| Formula | Space group | Functional | Distance to the next valence band [eV] |
|---|---|---|---|
| PdMgLa<sub>2</sub>O<sub>6</sub> | P2<sub>1</sub>/c | r²SCAN | 0.00 |